Calculated properties

r²SCAN shifted to the HSE06 gap gives CrGaSe3 (space group Pnma, no. 62) a calculated energy difference ΔE (absorption onset minus band gap) of 0.20 eV, a direct absorption edge (α = 10 μm⁻¹) of 2.46 eV, a coefficient of direct absorption for 589 nm light of 0.88 per μm and a photovoltaic efficiency limit of a 0.5 μm film from direct optical transitions of 18.5 %.
r²SCAN+U+rVV10 shifted to the HSE06 gap gives Sn3VBr8 (space group R-3m) a calculated energy difference ΔE (absorption onset minus band gap) of 0.46 eV, a direct absorption edge (α = 10 μm⁻¹) of 3.67 eV, a coefficient of direct absorption for 589 nm light of 0.00 per μm and a photovoltaic efficiency limit of a 0.5 μm film from direct optical transitions of 5.1 %.